1. Y3Co2Si4 (space group C2/m): r²SCAN stiffness matrix element C44 71.4 GPa, stiffness matrix element C55 57.4 GPa, stiffness matrix element C66 97.7 GPa, stiffness matrix element C15 13.5 GPa, stiffness matrix element C25 7.9 GPa, stiffness matrix element C35 -12.5 GPa
2. Mg3TeO6 (space group R-3): r2SCAN shifted to the HSE06 gap no(589 nm) 1.77, refractive index along the c axis at 589 nm 1.76
3. Hg2ReO5 (space group P-1): r2SCAN+rVV10 E_form -1.19 eV per atom
4. NaTl2MoCl6 (space group R-3m): r2SCAN+U+rVV10 closest Mo–Cl contact distance 2.45 angstrom, closest Na–Cl contact distance 2.65 angstrom, closest Tl–Cl contact distance 3.27 angstrom
5. ordered Ta0.5Nb1.5Ni (space group Fmm2): r²SCAN total DOS at the Fermi energy calculated with SOC 1.10 per eV per atom, cohesive energy per atom with spin-orbit coupling (SOC) 6.14 eV per atom
6. Y2Rh3Ir (space group R-3m): r²SCAN real part ε1 of the complex permittivity for 633 nm light -13, imaginary permittivity ε″ at 633 nm 30
7. CeCo2As2 (space group I4/mmm): r²SCAN density 8.17 g/cm³
8. BaGaF5 (space group P212121): r²SCAN average electron effective mass 0.59 m₀